Computed values

Calculations on NiLaSi$_2$ in R$\bar{3}$m with r²SCAN yield a basal-plane ρλ of 15.02 10⁻¹⁶ Ω m² and a ρ$_{0λ}$ along c of 18.63 10⁻¹⁶ Ω m².
Calculations on zirconium monogermanide in P6$_3$/mmc with r²SCAN yield a basal-plane ρλ of 29.98 10⁻¹⁶ Ω m², a ρ$_{0λ}$ along c of 22.11 10⁻¹⁶ Ω m² and an energy relative to the Fm$\bar{3}$m phase of 177.4 meV atom⁻¹.